Computed values

[DFT (LDA)] ordered In₀.₇₅Ga₀.₂₅Te, 2D sheet: directionally averaged hole effective mass (harmonic mean) = 2.871 m_0
[PBE+D2] ScGe2SbTe5 in P3m1, -0.5% uniaxial strain along [11-20]: directionally averaged hole effective mass (harmonic mean) = 0.116 m_0
[vdW-DF-cx] NbNaSe₂ in P6₃/mmc, #194: directionally averaged hole effective mass (harmonic mean) = 0.797 m_0
[DFT-PBE] ordered Sc₀.₈₇₅Ga₀.₁₂₅N in P2/m, #10 (remark: doubtful: the gap is so narrow that the bands may be inverted): directionally averaged hole effective mass (harmonic mean) = 0.372 m_0
[PW91] ordered PbS₀.₅Se₀.₅ in R3m, #160: directionally averaged hole effective mass (harmonic mean) = 0.627 m_0
[DFT-PBE] Pb₄S₂SeTe in Pm, #6, +2.25% biaxial strain in the (100) plane, other dimensions held: directionally averaged hole effective mass (harmonic mean) = 0.407 m_0
[DFT-r2SCAN] beta-Zr₂N₂S, +0.75% shear strain between [1-100] and [11-20]: directionally averaged hole effective mass (harmonic mean) = 0.480 m_0, elastic strain energy = 0.168 meV/atom, shear stress component = 0.494 GPa
[vdW-DF2] NbInBa₂O₆ in P4/mmm, #123, +0.5% biaxial strain in the (001) plane: directionally averaged hole effective mass (harmonic mean) = 0.677 m_0
[LDA (VWN)] BN in Fmm2, #42, +2.4% uniaxial strain along [100]: directionally averaged hole effective mass (harmonic mean) = 0.929 m_0
[DFT (LDA)] nitratine (NaNO3) in R-3c (remark: doubtful): directionally averaged hole effective mass (harmonic mean) = 6.580 m_0
[revPBE+D3(BJ)] Al₃PAs₂ in P3m1, #156: directionally averaged hole effective mass (harmonic mean) = 0.291 m_0, polycrystalline shear modulus in the Voigt-Reuss-Hill approximation = 45.09 GPa, Young's modulus (Voigt–Reuss–Hill average) = 114.2 GPa, stiffness matrix element C11 = 151.3 GPa, stiffness matrix element C12 = 51.81 GPa
[DFT-PBEsol] InSc2BN4 in Cm, -0.75% biaxial strain in the (010) plane: directionally averaged hole effective mass (harmonic mean) = 1.232 m_0, elastic strain energy = 0.927 meV/atom, average in-plane normal stress (+ tensile, − compressive) = -1.585 GPa